First-principles data

- free pair of neutral helium and vanadium atoms, lowest-lying state found, measured from the free-atom dissociation limit: scalar-relativistic MP2 (remark: not checked against measurements) interatomic potential energy U(r) at r = 0.3 Å 488.8 eV, interatomic potential energy U(r) at r = 0.35 Å 336.1 eV, interatomic potential energy U(r) at r = 0.4 Å 237.2 eV, interatomic potential energy U(r) at r = 0.45 Å 171.7 eV, interatomic potential energy U(r) at r = 0.5 Å 127.6 eV, interatomic potential energy U(r) at r = 0.6 Å 75.30 eV